Task: estimate the r²SCAN result for a complex of substitutional C on the N site and an O interstitial in β-Si$_{3}$N$_{4}$ (N site (3 × Si, 1.73–1.74 Å), q = -1).
Answer: Bader charge of N (one atom 3.6 Å from the defect's centre) -2.31 e, Bader charge of Si (one atom 3.9 Å from the defect's centre) 3.09 e and Bader charge of N (one atom 4.1 Å from the defect's centre) -2.27 e

Task: estimate the r2SCAN+rVV10 result for the removal of one surface atom as InF3(g) on fluorinated bixbyite In2O3(111), with 3.4 bridging F per nm², after adsorbing 3.4 HF per nm² (1.78 nm² cell) (remark: not checked against measurements; a rebuilt layer, which a real surface needn't reach; an upper bound).
Answer: removal energy (at the easiest site found, with any ligands taken from the surface) 5.09 eV

Task: estimate the RPBE//rev-vdW-DF2 result for the reaction Al(N(CH3)2)2(Me-amd)* → Al(N(CH3)2)(Me-amd)* + N(CH3)2* on Al/Ir-terminated IrAl(110) (Me-amd: N,N'-dimethylacetamidinate).
Answer: activation barrier from the adsorbed reactant 0.80 eV and energy of the transition state relative to the gas-phase reactant 0.37 eV

Task: estimate the scalar-relativistic r2SCAN result for an isolated pair of neutral F and Ca atoms (lowest electronic state found, spin-unrestricted).
Answer: expectation value of S² (1.5 Å apart) 0.75 and expectation value of S² (1.6 Å apart) 0.75

Task: estimate the B2GP-PLYP-D3(BJ)//ωB97X-D3(BJ) result for the gas-phase dissociative electron attachment e⁻ + Ni(EtCp)H → Ni(EtCp)⁻ + H (remark: not checked against measurements; a ground state's spin is unsure).
Answer: thermochemical threshold energy at 0 K 1.57 eV

Task: estimate the rev-vdW-DF2 on r2SCAN+rVV10 geometries result for single K atom on freestanding monolayer h-BN with a tetravacancy (one B and its three nearest neighbours missing) (remark: the same calculation in r2SCAN+rVV10 missed its lab check).
Answer: binding energy (at its deepest site, against the free atom, positive if bound) 0.72 eV, energy relative to the free atom (at the transition state for passing through) 1.93 eV, energy relative to an adatom on the pristine sheet (at its deepest site) -0.50 eV and energy relative to an adatom on the pristine sheet (at the transition state for passing through) 2.15 eV

Task: estimate the BEEF-vdW on rev-vdW-DF2 geometries result for an ordered monolayer of the phosphonic acid C12H27O3P (R-PO(OH)2 → RPO3H* + ½ H2, R = dodecyl) on clean cobalt (0001) surface (3.17 × 10¹⁴ molecules/cm², 1 per cell) (remark: not checked against measurements; uncertain by about 0.2 μB).
Answer: change in the ferromagnetic slab's spin moment on coating 0.1 μB per molecule

Q: What does PBEsol ΔSCF on r2SCAN+rVV10 geometries give for a Cl atom (in Cl4Ta; bonded to Ta; accepting an H bond from O; one of 2 alike) of reacted TaCl5 (split into Cl4Ta (on In and O) and Cl (on Ga)) on amorphous InGaZnO4 with 6.9 OH per nm² (coverage 0.86 per nm²) (remark: not checked against measurements; one small patch, and a learned potential made the glass; the surface is metastable, as it has a lower form; other products may be lower)?
A: The core-level Cl 2p3/2 binding-energy shift (relative to Cl bonded to Ta in gaseous TaCl5, the mean over its unlike such atoms) is -2.47 eV.

Q: What does r2SCAN + one-dimensional multiphonon theory with HSE06 coupling give for a complex of a H interstitial and a native O interstitial in quartz (SiO$_{2}$) (#154) (total spin moment of 0 μB in the +1 charge state and 1 μB in the 0 charge state, with a metastable structure in the 0 charge state) (remark: a lower electronic state was found; the carrier changes its orbital on the way; one vibration describes it poorly; such values missed their lab check badly, and real capture can be far faster)?
A: The direct multiphonon capture cross-section at 300 K (hole capture at charge 0) is 4.7e-20 cm².

Q: What does r2SCAN + Landauer transport give for the Σ3 (110) twist grain boundary in fcc Ir (remark: this method missed its lab check; may not be converged)?
A: The specific resistance is 0.613 fΩ m², the mean electron reflection probability is 55.2 % and the Landauer conductance per area is 0.9007 ×10¹⁵ S/m².

Task: estimate the r²SCAN result for Ru solute in MoC (molybdenum carbide) (#187) (element-rich limits at μ$_{i}$ = μ$_{i}$(pure element) or where a vacancy formation energy reaches zero, other compounds neglected) (remark: not checked against measurements).
Answer: equilibrium activation energy of diffusion as an interstitial, from its most stable site (Mo-rich) 9.11 eV and equilibrium activation energy of diffusion as an interstitial, from its most stable site (C-rich) 9.54 eV

Task: estimate the r2SCAN+rVV10 result for the reaction Si-C + NH3 → Si-NH2 + H-C of one molecule with one Si-C bond in bridged organosilica glass (SiCOH) with 25% CH$_{2}$ and 75% O bridges (simulated as Si$_{32}$C$_{16}$O$_{48}$H$_{32}$) (pre-reactive complex, single site picked for low TS energy, d(Si–C) = 1.86 Å, attacked Si coordination 2 O + 2 C, leaving C coordination 2 H + 2 Si, angles to the bond at C = 105°, 106°, 126°) (remark: the glass is a bond-switching model).
Answer: distance from the attacked Si to the leaving C 1.86 Å, distance from the attacked Si to the molecule's N 4.93 Å, distance from the molecule's N to the transferred H 1.02 Å and distance from the leaving C to the transferred H 3.65 Å